First-principles data

With PBEsol on r2SCAN+rVV10 geometries, we obtain for a free-standing (010) film of 6 cation layers cut from monoclinic (P21/c) ZrO2 (with 1 HF taken up on each face per 27 Å² cell) (remark: not checked against measurements) an E_surf (mean of both faces, relative to the crystal and free HF at 0 K) of 0.28 J m-2, a total energy referenced to the bulk monoclinic (P21/c) crystal and isolated HF molecules at T = 0 K of 79.6 meV per cation and a reaction energy per HF taken up by the bare film (negative if exothermic) of -1.749 eV.
Calculations on an unsupported 2-cation-layer HfO₂ (111) slab cleaved from the centrosymmetric orthorhombic Pbcn phase (bare slab, Miller indices for a 4.9 × 5.7 × 5.2 Å cell) with r2SCAN on r2SCAN+rVV10 geometries (remark: not checked against measurements) yield an E_surf (mean of both faces) of 1.46 J m-2, a ΔE vs. bulk monoclinic (P21/c) of 1190.6 meV per cation, an energy of the parent bulk crystal relative to the bulk monoclinic (P21/c) phase of 92.7 meV per cation and an absolute difference in E_vac between the top and bottom surfaces of 0.00 eV.
Calculations on an unsupported (001) nanosheet comprising 4 cationic layers of orthorhombic Pca21-Hf₀.₅Zr₀.₅O₂ (polar axis along c, alternating Hf and Zr planes, 1 OH⁻ adsorbed on the positive surface and 1 H⁺ on the negative surface per 26 Å² cell) with LDA on r2SCAN+rVV10 geometries (remark: not checked against measurements) yield an E_surf (mean of both faces, relative to the crystal and free H2O at 0 K) of 1.28 J m-2, a total energy referenced to the bulk monoclinic (P21/c) crystal and isolated H₂O molecules at T = 0 K of 573.8 meV per cation and an energy of the parent bulk crystal relative to the bulk monoclinic (P21/c) phase of 43.9 meV per cation.